DFT results

- GaIn6As7 (space group I-4m2), Pb_In center (site 1 of 3), 1/12 substitution: SOGGA computed HOMO-LUMO energy gap ΔEHL 0.000 eV
- Bi3Te2S (space group P-3m1), Nb substituting for Bi (next to 3 S), 1 in 18: rVV10 (remark: doubtful: the moment doesn't fit the electron count, so bands are partly filled on this k-mesh) computed HOMO-LUMO energy gap ΔEHL 0.000 eV
- SiSn (space group Pm), Bi_Sn center (site 3 of 6), 1/12 substitution: HSE computed HOMO-LUMO energy gap ΔEHL 0.000 eV
- Sn2Ge5Si9 (space group P1), neutral V_Si center (site 4 of 9), 32-atom supercell: GGA-PBEsol computed HOMO-LUMO energy gap ΔEHL 0.000 eV
- HgCdSeTe (space group P2), In_Cd center (next to 1 Se and 3 Te), 1/6 substitution: optB88-vdW computed HOMO-LUMO energy gap ΔEHL 0.000 eV
- Li2PbF6 (space group R3): GGA-PBEsol computed HOMO-LUMO energy gap ΔEHL 3.440 eV
- SnPb6Se4Te3 (space group Cm), neutral V_Se center (site 2 of 4), 42-atom supercell: HSE computed HOMO-LUMO energy gap ΔEHL 0.462 eV
- SnWS4 (space group P-3m1), Cl_S center (site 3 of 4), 1/24 substitution: N12 computed HOMO-LUMO energy gap ΔEHL 0.000 eV
- MoWBa2O8 (space group I-4), Cl_O center (next to 1 W), 1/16 substitution: DD-RSH-CAM computed HOMO-LUMO energy gap ΔEHL 3.474 eV, net spin magnetization integrated over the cell 1 Bohr magnetons
- HfZrZn2 (space group P4/mmm), Nb substituting for Zr, 1 in 8: r²SCAN computed HOMO-LUMO energy gap ΔEHL 0.000 eV
- In4NPAs2 (space group Pmm2), neutral P-on-As antisite, 32-atom cell: r²SCAN computed HOMO-LUMO energy gap ΔEHL 0.000 eV
- Hg5SSeTe3 (space group Cm), neutral V_Hg center (next to 4 Te), 30-atom supercell: GGA-PBEsol computed HOMO-LUMO energy gap ΔEHL 0.000 eV
- RuBa2N2 (space group I4/mmm), neutral H_i center, 25-atom supercell: r2SCAN+rVV10 computed HOMO-LUMO energy gap ΔEHL 0.000 eV
- C40 CrSi2 (space group P6222), Te substituting for Si, 1 in 18: GGA-PBEsol computed HOMO-LUMO energy gap ΔEHL 0.000 eV
- B-divanadium pentoxide, Cl_O center (site 1 of 3), 10% Cl doping: HSE computed HOMO-LUMO energy gap ΔEHL 1.331 eV, net spin magnetization integrated over the cell 1 Bohr magnetons, maximum site-projected spin moment 0.683 Bohr magnetons
- cristobalite silicon(IV) oxide (space group P41212), Fe_Si center, 12.5% Fe doping: DSH computed HOMO-LUMO energy gap ΔEHL 3.932 eV, net spin magnetization integrated over the cell 4 Bohr magnetons, maximum site-projected spin moment 4.222 Bohr magnetons